{"compound": "NaCdBi", "space_group": "Pnma", "method": "r2SCAN+rVV10, from the elastic constants", "longitudinal elastic wave velocity of the polycrystalline aggregate [km s⁻¹]": 2.69, "polycrystalline transverse sound velocity [km s⁻¹]": 1.38, "elastic Debye temperature [K]": 150}
{"compound": "Hf₄ScN₄", "space_group": "I4/m", "method": "r2SCAN, from the elastic constants", "longitudinal elastic wave velocity of the polycrystalline aggregate [km s⁻¹]": 5.91, "polycrystalline transverse sound velocity [km s⁻¹]": 3.46, "elastic Debye temperature [K]": 486}
{"compound": "Sn₁₆Zn₁₅CuSb₃₂", "space_group": "P-4", "method": "r2SCAN, from the elastic constants", "longitudinal elastic wave velocity of the polycrystalline aggregate [km s⁻¹]": 3.77, "polycrystalline transverse sound velocity [km s⁻¹]": 2.07, "elastic Debye temperature [K]": 216}
{"compound": "Ni₂TiB₄", "space_group": "Immm", "method": "r2SCAN, from the elastic constants", "longitudinal elastic wave velocity of the polycrystalline aggregate [km s⁻¹]": 9.02, "polycrystalline transverse sound velocity [km s⁻¹]": 5.31, "elastic Debye temperature [K]": 866}
{"compound": "Ti3Si2", "space_group": "P4/mbm", "method": "r2SCAN, from the elastic constants", "longitudinal elastic wave velocity of the polycrystalline aggregate [km s⁻¹]": 8.30, "polycrystalline transverse sound velocity [km s⁻¹]": 5.05, "elastic Debye temperature [K]": 668}
{"compound": "Zr₅Sb₄", "space_group": "P6₃/mcm", "method": "r2SCAN, from the elastic constants", "longitudinal elastic wave velocity of the polycrystalline aggregate [km s⁻¹]": 4.81, "polycrystalline transverse sound velocity [km s⁻¹]": 2.55, "elastic Debye temperature [K]": 300}
{"compound": "Cd₂TeS", "space_group": "P-4m2", "method": "r2SCAN+rVV10, from the elastic constants", "longitudinal elastic wave velocity of the polycrystalline aggregate [km s⁻¹]": 3.60, "polycrystalline transverse sound velocity [km s⁻¹]": 1.62, "elastic Debye temperature [K]": 174}
{"compound": "Nb₈FeCa₇F₄₈", "space_group": "P-1", "method": "r2SCAN, from the elastic constants", "longitudinal elastic wave velocity of the polycrystalline aggregate [km s⁻¹]": 2.67, "polycrystalline transverse sound velocity [km s⁻¹]": 1.96, "elastic Debye temperature [K]": 226}